Calculated properties

We ran PET-OMAD-S (machine-learned potential) on AlV$_{2}$Ti$_{2}$N$_{3}$ (space group P6$_{3}$mc, No. 186) (at 12 GPa) and found that its mean atomic volume is 9.9 Å^3/atom.